adsorbed CH$_{3}$C(CH)(CH$_{3}$)NH$_{2}$ on Co(0001) | rev-vdW-DF2 | q$_{ads}$ (Bader) -0.38 e | work function change upon adsorption at one adsorbate per 0.85 nm² -1.33 eV | upper end of the adsorbate's harmonic vibrational spectrum 3405 cm⁻¹
CH3CH2CHC adsorbed on Rh(211) | rev-vdW-DF2 | q$_{ads}$ (Bader) -0.34 e | work function change upon adsorption at one adsorbate per 1.07 nm² -0.38 eV | upper end of the adsorbate's harmonic vibrational spectrum 3010 cm⁻¹
BuSH adsorbed on W(110), with half a layer of O in threefold hollows (2×1), molecularly adsorbed at 0.88 per nm² | r2SCAN+rVV10 (remark: at best metastable, as a reacted form is lower in r2SCAN+rVV10) | adsorbate net charge from Bader analysis 0.02 e | ΔΦ -1.10 eV
CO$_{2}$ on Ru(0001)-(1×1)-H with H in fcc hollow sites, molecularly adsorbed at 0.99 per nm² | r2SCAN+rVV10 | adsorbate net charge from Bader analysis -0.02 e | ΔΦ -0.04 eV
CO adsorbate on the clean (111) surface of aluminum, molecularly adsorbed at 0.91 per nm² | r2SCAN+rVV10 (remark: some Bader basins are ill defined) | adsorbate net charge from Bader analysis -0.48 e
PCl$_{3}$ adsorbed on the hydroxylated monoclinic HfO$_{2}$ ($\bar{1}$11) surface (2.3 terminal OH/nm² and 2.3 bridging OH/nm²), molecularly adsorbed at 0.76 per nm² | r2SCAN+rVV10 (remark: at best metastable, as a reacted form is lower in r2SCAN+rVV10) | adsorbate net charge from Bader analysis 0.00 e | ΔE$_{vac}$ on adsorption -0.09 eV
tBuNH2 adsorbed on a free monolayer of MoS2, molecularly adsorbed at 0.72 per nm² | r2SCAN+rVV10 | adsorbate net charge from Bader analysis 0.04 e | ΔE$_{vac}$ on adsorption -0.43 eV
adsorbed SiBr on Mo(321) | rev-vdW-DF2 | q$_{ads}$ (Bader) -0.41 e | work function change upon adsorption at one adsorbate per 1.11 nm² 0.42 eV | upper end of the adsorbate's harmonic vibrational spectrum 474 cm⁻¹
AlEt3 adsorbed on bare Ir(111), molecularly adsorbed at 0.98 per nm² | r2SCAN+rVV10 (remark: partly dissociated, with a bond stretched by over 18%) | adsorbate net charge from Bader analysis 1.01 e | ΔΦ -1.16 eV
SiH2N(CH3)2 adsorbed on Si/Ti-terminated C54-TiSi2(131) (axes a < b < c) | rev-vdW-DF2 | q$_{ads}$ (Bader) -0.31 e | work function change upon adsorption at one adsorbate per 1.11 nm² -0.34 eV | upper end of the adsorbate's harmonic vibrational spectrum 3002 cm⁻¹
CF4 adsorbed on α-quartz SiO2(0001) with 9.7 geminal silanols per nm², coverage 0.70 per nm², intact | r2SCAN+rVV10 | adsorbate net charge from Bader analysis -0.01 e | ΔE$_{vac}$ on adsorption -0.05 eV
C$_{2}$H$_{2}$ adsorbed on Cl-terminated Si(100)-(2×1) with one Cl per dimer atom, molecularly adsorbed at 0.85 per nm² | r2SCAN+rVV10 (remark: at best metastable, as a reacted form is lower in r2SCAN+rVV10; some Bader basins are ill defined) | adsorbate net charge from Bader analysis 0.01 e